trigonal Hf3S2Se2Te2 (P3m1) by v2-sregTM → density of states within about 0.2 eV of the Fermi level 0.200 states/eV per atom
orthorhombic Y2Ir2Co (Immm), at a pressure of 5 GPa by BLYP → density of states within about 0.2 eV of the Fermi level 1.031 states/eV per atom, spin polarisation near the Fermi level -43.66 %, largest spin moment on one atom 1.000 μB
tetragonal Ti2Nb3Ru5 (P4/mmm), shear strain of +1.5% between the [001] and [110] directions by HISS → density of states within about 0.2 eV of the Fermi level 0.453 states/eV per atom, energy relative to the unstrained cell 1.149 meV/atom, shear stress 1.673 GPa
TiCr2 (Fd-3m), at 16 GPa by DFT (PBEsol) → density of states within about 0.2 eV of the Fermi level 0.520 states/eV per atom
hexagonal Ni2AgCuIn2 (P-6m2) by r2SCAN meta-GGA → density of states within about 0.2 eV of the Fermi level 0.471 states/eV per atom
rhombohedral TiTa5Ge3 (R3), ε_biax = +1.6% in the (0001) plane, all other strains zero by SG4 → density of states within about 0.2 eV of the Fermi level 0.481 states/eV per atom
tetragonal V2FeGaN (P4/mmm) by PBEsol+SOC → density of states within about 0.2 eV of the Fermi level 0.860 states/eV per atom, largest spin moment on one atom 1.689 μB, largest orbital moment on one atom, in size 0.069 μB
monoclinic Ru4NiAl5 (C2/m), ε_[010] = +3%, uniaxial by r2SCAN+rVV10 → density of states within about 0.2 eV of the Fermi level 0.441 states/eV per atom, energy relative to the unstrained cell 11.22 meV/atom, uniaxial stress, positive in tension 9.218 GPa
monoclinic TlSiTe3 (C2/m) by r2SCAN+D3(BJ) → density of states within about 0.2 eV of the Fermi level 0.290 states/eV per atom
cubic Cd6Si2NF (Fm-3m) by DFT (PBEsol) → density of states within about 0.2 eV of the Fermi level 0.383 states/eV per atom
rhombohedral LaMnP2 (R-3m) by DFT (PBEsol) → density of states within about 0.2 eV of the Fermi level 0.725 states/eV per atom, mean Fermi velocity 2.219 10⁵ m/s, spin polarisation near the Fermi level -89.75 %, largest spin moment on one atom 2.082 μB
orthorhombic CoNi3Se2S2 (Cmm2) by DFT (PBEsol) → density of states within about 0.2 eV of the Fermi level 0.744 states/eV per atom, spin polarisation near the Fermi level 27.77 %, largest spin moment on one atom 0.971 μB